First-principles data

At the GGA-PBEsol level, RbK3Po2 (No. 115) shows a transverse wave speed c_T in a polycrystalline solid of 1.280 km/s and a Θ_D (elastic) of 116.5 K.
At the GGA-PBEsol level, LuSc3N2O3 (No. 8) shows a transverse wave speed c_T in a polycrystalline solid of 3.744 km/s and a Θ_D (elastic) of 533.1 K.
According to PET-OMat-S+D3(BJ) (machine-learned potential), CsRbBr4 (C2/m) has a transverse wave speed c_T in a polycrystalline solid of 0.905 km/s and a Θ_D (elastic) of 86.40 K.
At the GGA-PBEsol level, Cu4TaNb3O12 (C2) shows a transverse wave speed c_T in a polycrystalline solid of 2.111 km/s and a Θ_D (elastic) of 291.5 K.
According to GGA-PBEsol, Hg2Mg3S2Te3 (No. 44) has a transverse wave speed c_T in a polycrystalline solid of 1.625 km/s and a Θ_D (elastic) of 176.9 K.
At the HSE level, MnW5Si2 (No. 115) shows a transverse wave speed c_T in a polycrystalline solid of 3.168 km/s and a Θ_D (elastic) of 434.5 K.
At the SevenNet-l3i5 (machine-learned potential) level, Al5NAs2PSb (Cm) shows a transverse wave speed c_T in a polycrystalline solid of 2.880 km/s and a Θ_D (elastic) of 349.0 K.
At the MACE-MPA-0+D3(BJ) (machine-learned potential) level, Mg3Hf2ZrIr3In3 (Imm2) shows a transverse wave speed c_T in a polycrystalline solid of 2.300 km/s and a Θ_D (elastic) of 296.3 K.
According to GGA-PBEsol, Ni3Co4Ge2 (No. 164) has a transverse wave speed c_T in a polycrystalline solid of 2.251 km/s and a Θ_D (elastic) of 342.0 K.
At the rigid-ion Morse (force field) level, Ba5SrZrO8 (Immm) shows a transverse wave speed c_T in a polycrystalline solid of 2.464 km/s and a Θ_D (elastic) of 298.1 K.
According to PET-OMat-S (machine-learned potential), Mn8FeCoGa2 (P-1) has a transverse wave speed c_T in a polycrystalline solid of 2.748 km/s and a Θ_D (elastic) of 396.8 K.
At the GGA-PBEsol level, Na3ScP2O8 (No. 12) shows a transverse wave speed c_T in a polycrystalline solid of 3.648 km/s and a Θ_D (elastic) of 530.2 K.
At the GGA-PBEsol level, ZnIn2S2Te2 (No. 1) shows a transverse wave speed c_T in a polycrystalline solid of 1.847 km/s and a Θ_D (elastic) of 201.4 K.
According to PET-OMAD-S (machine-learned potential), Hf3SiO8 (No. 71) has a transverse wave speed c_T in a polycrystalline solid of 3.502 km/s and a Θ_D (elastic) of 520.6 K.
According to PBE0-1/3, Sn3Si2Ge (No. 44) has a transverse wave speed c_T in a polycrystalline solid of 2.997 km/s and a Θ_D (elastic) of 328.9 K.
At the GGA-PBEsol level, RhSc2AlS6 (R-3) shows a transverse wave speed c_T in a polycrystalline solid of 3.278 km/s and a Θ_D (elastic) of 412.3 K.
At the r²SCAN level, K3BrCl2F6 (C2/m) shows a transverse wave speed c_T in a polycrystalline solid of 1.429 km/s and a Θ_D (elastic) of 171.7 K.
According to PET-OMAD-S (machine-learned potential), HgZn3TeS3 (No. 8) has a transverse wave speed c_T in a polycrystalline solid of 2.092 km/s and a Θ_D (elastic) of 246.5 K.
At the GGA-PBEsol level, Ba4S3O (No. 12) shows a transverse wave speed c_T in a polycrystalline solid of 1.956 km/s and a Θ_D (elastic) of 214.6 K.
At the r²SCAN level, TaPd2 (No. 63) (remark: doubtful) shows a transverse wave speed c_T in a polycrystalline solid of 2.185 km/s and a Θ_D (elastic) of 292.2 K.
At the GGA-PBEsol level, Mg3ZnO2S2 (C2) shows a transverse wave speed c_T in a polycrystalline solid of 3.022 km/s and a Θ_D (elastic) of 401.8 K.
According to GGA-PBEsol, CsSnH (P21/m) has a transverse wave speed c_T in a polycrystalline solid of 1.165 km/s and a Θ_D (elastic) of 121.7 K.
According to GGA-PBEsol, IrRh2Te3S6 (No. 12) has a transverse wave speed c_T in a polycrystalline solid of 1.366 km/s and a Θ_D (elastic) of 168.2 K.
According to GGA-PBEsol, TlPS2TeSe (No. 1) has a transverse wave speed c_T in a polycrystalline solid of 1.369 km/s and a Θ_D (elastic) of 150.0 K.